DFT results

RbNi9CuZn8Te2 (I-4m2) by DFT-r2SCAN (remark: the magnetic order is undecided) → magnetic moment per atom 0.05 μB/atom
germanium disulfide (I-4) by r²SCAN+rVV10 → magnetic moment per atom 0.00 μB/atom
Ra2P2S6 (P-3m1) by r²SCAN+rVV10 → magnetic moment per atom 0.00 μB/atom
AgBi15O8F32 (P1) by r²SCAN+rVV10 → magnetic moment per atom 0.00 μB/atom
Zr5Ta3N11 (Cm) by DFT-r2SCAN → magnetic moment per atom 0.00 μB/atom
wurtz-stannite Ag2CdSiS4 by r²SCAN+rVV10 → magnetic moment per atom 0.00 μB/atom
KBa2CrTa2O9 (P-3m1) by DFT-r2SCAN → magnetic moment per atom 0.00 μB/atom
Ag2SiSeS2 (Cmc21) by DFT-r2SCAN → magnetic moment per atom 0.00 μB/atom
La6PdGa2 (P-62m) by DFT-r2SCAN → magnetic moment per atom 0.00 μB/atom
FeNiSn (F-43m) by DFT-r2SCAN → magnetic moment per atom 1.29 μB/atom
Cs12HfSiTe2F16 (Cmmm) by r²SCAN+rVV10 → magnetic moment per atom 0.00 μB/atom
Cs2Rh2PtGe3 (Cmcm) by DFT-PBEsol → magnetic moment per atom 0.00 μB/atom
Rb2BaCa2ThO6 (C2/m) by HSEsol → magnetic moment per atom 0.00 μB/atom
Mg3NiO4 (Pm-3m) by r²SCAN+U → magnetic moment per atom 0.00 μB/atom
Mg3B2N4 (Ccce) by DFT-r2SCAN → magnetic moment per atom 0.00 μB/atom
Ca2Mg4AsP3 (P-3m1) by r²SCAN+rVV10 → magnetic moment per atom 0.00 μB/atom
LiPbGaF6 (P-31c) by PBE0 → magnetic moment per atom 0.00 μB/atom
VTcC (Pca21) by DFT-r2SCAN → magnetic moment per atom 0.00 μB/atom
TlGa25SbAs25 (R3) by r²SCANh → magnetic moment per atom 0.00 μB/atom
GeTa2O6 (Cc) by r²SCAN+rVV10 → magnetic moment per atom 0.00 μB/atom
Zn2Ti3Se2S6 (P43212) by r²SCAN+rVV10 → magnetic moment per atom 0.00 μB/atom
FeAl (P21/m) by DFT-r2SCAN → magnetic moment per atom 0.00 μB/atom
SrCuMgGaS4 (P31) by DFT-r2SCAN → magnetic moment per atom 0.00 μB/atom
Pr5In2As4 (I4/mmm) by DFT-r2SCAN (remark: 4f moments left out) → magnetic moment per atom 0.00 μB/atom
MgFe (P6/mmm) by DFT-PBEsol → magnetic moment per atom 0.00 μB/atom
Ca2Rh12As7 (P-6) by r²SCAN+rVV10 → magnetic moment per atom 0.00 μB/atom
CdAl2SnN4 (Pc) by r²SCAN+rVV10 → magnetic moment per atom 0.00 μB/atom
La2SbN (P4/nmm) by DFT-r2SCAN → magnetic moment per atom 0.00 μB/atom
Sc5Sb4Se (Immm) by DFT-r2SCAN → magnetic moment per atom 0.00 μB/atom
BaSi2S5 (I-42m) by DFT-r2SCAN → magnetic moment per atom 0.00 μB/atom
ScI4 (P-1) by vdW-DF-cx → magnetic moment per atom 0.00 μB/atom
Fe3Ni (P4/nmm) by DFT-r2SCAN (remark: the magnetic order is undecided) → magnetic moment per atom 2.21 μB/atom